First-principles data

With DD-PBE0 on HSE06 geometries, we obtain for a calcium substitutional on aluminum adjacent to a hydrogen interstitial in sapphire (aluminum(III) oxide) (charge +1, spin 1/2, about C1 symmetry, nucleus: Al with 6 O at 1.85 to 1.98 Å, 1.87 Å from the atom with the most spin) a ²⁷Al nuclear quadrupole coupling constant (NQCC) of -1.38 MHz and a net spin within the atom's Voronoi cell of -0.005 electrons.
With PBEsol on HSE06 geometries, we obtain for a boron substitutional on aluminum adjacent to a germanium substitutional on aluminum in aluminium nitride (AlN) (charge 0, spin 1/2, about C1 symmetry, nucleus: Al with 4 N at 1.88 to 1.90 Å, 6.12 Å from the atom with the most spin) (remark: this charge is never the stable one) a ²⁷Al nuclear quadrupole coupling constant (NQCC) of 2.13 MHz and a net spin within the atom's Voronoi cell of 0.014 electrons.